Calculated properties

Compound & Symmetry & Case & Method & Remark & Result & experiment \\
\hline
Cd2TeSe & No. 115 & - & DFT (LDA) & - & maximum phonon frequency at Γ (simulation cell) 181.4 cm^-1; energy relative to the composition-weighted average of CdSe and CdTe in their F-43m forms 14.25 meV/atom & - \\
Hf6C5N & No. 12 & - & DFT (LDA) & - & DOS within ~0.4 eV of EF 0.151 states/eV per atom & - \\
VTiCN & R3m & - & DFT-PBE & - & DOS within ~0.4 eV of EF 0.429 states/eV per atom & - \\
CaMn2Pb2 & I4/mmm & (100) surface, 4.5 Å film & DFT-PBE & not the ground state & mean nearest-neighbour distance 2.919 Å; separation of the film's two opposite outermost atomic planes 3.383 Å; shortest interatomic distance 2.800 Å & - \\
rhombohedral Sb2Se3 & R-3m & sheet, 3 layers & DFT-HSE06 & - & theoretical band gap Eg 0.52 eV & bulk Sb2Se3 (Pnma): band gap = 1.15 eV \\
Mn3CrO8 & No. 166 & isolated sheet, 2-layer & PBE+D3(BJ) & - & vacuum work function 7.17 eV & - \\
AlB2 & - & (11-20) slab, ~8 Å thick, outermost Al replaced by Mn & DFT-PBEsol & - & mean nearest-neighbour distance 1.894 Å; distance between the outermost atomic planes 5.979 Å; distance from a substituted site to the nearest host atom in the film 2.215 Å & - \\
TaSiC2 & No. 160 & (11-20) face, 8.0 Å thick film & DFT-r2SCAN & doubtful: it includes the strain energy of another functional's geometry & specific surface energy 1.96 J/m2 & - \\